Calculated properties

1. monoclinic CoMg13 in C2/m: LDA density of states within about 0.4 eV of the Fermi level 0.413 states/eV per atom
2. hexagonal Pd2AsTe in P-6m2, (11-20) face, 9.9 Å thick: HSEsol (remark: doubtful: it includes the strain energy of another functional's geometry) surface energy 0.60 J/m2
3. orthorhombic Co2USi2 in Fmmm, neutral Co vacancy, 30-site supercell, all Δμ = 0 relative to the elemental phases: GGA-PBEsol formation energy 1.36 eV
4. monoclinic ordered Hf2.5Zr1.5N in C2/c, neutral O interstitial, supercell size: 40 atoms: r²SCAN largest shift of a host atom 0.063 Å
5. monoclinic BaI2O6 in C2/c, (010) face, 7.9 Å thick: HSE electron affinity 2.44 eV
6. hexagonal Mn5Si3 in P63/mcm, Sb dopant on a Si site, 8.33% Sb doping: GGA-PBEsol (remark: doubtful) density of states within about 0.4 eV of the Fermi level 1.114 states/eV per atom, spin polarisation near the Fermi level 2.75 %, net spin moment of the cell 1.977 μB, largest spin moment on one atom 2.412 μB
7. Y4Ru3In in P4/mmm: r²SCAN density of states within about 0.4 eV of the Fermi level 0.525 states/eV per atom
8. hexagonal Ga2Pd3Ba in P6/mmm, Al dopant on a Ga site, 1 in every 12 substituted: r2SCAN+SOC density of states within about 0.4 eV of the Fermi level 0.309 states/eV per atom